RPBE gives Ni4TiSi3 in R3 an E_form of -0.43 eV atom⁻¹.
r2SCAN predicts that Mg2SO in P4/mmm has an E_form of -1.96 eV atom⁻¹.
MACE-MPA-0 (machine-learned potential) predicts that AlB3N2Sb2 in R3m (remark: doubtful: it relaxed to a cell whose proportions differ from the given one's by over 8%) has an E_form of 0.17 eV atom⁻¹.
rSCAN predicts that ScTi3N4 in Pm-3m (remark: doubtful: it includes the strain energy of another functional's geometry) has an E_form of -2.01 eV atom⁻¹.
SCAN predicts that LaIn3 in Pm-3m (remark: doubtful: it includes the strain energy of another functional's geometry) has an E_form of -0.63 eV atom⁻¹. Measurements on LaIn3 (Pm-3m) find a formation enthalpy of -209 kJ/mol (AuCu3 type, 298 K, calorimetry).
LDA gives ScAlTe3 in P3m1 an E_form of -0.64 eV atom⁻¹.
PBE predicts that NiBN2 in P-6m2 (remark: doubtful: it includes the strain energy of another functional's geometry) has an E_form of 0.38 eV atom⁻¹.
PET-OMAD-S (machine-learned potential) predicts that Nb2AlC MAX phase has an E_form of -0.58 eV atom⁻¹.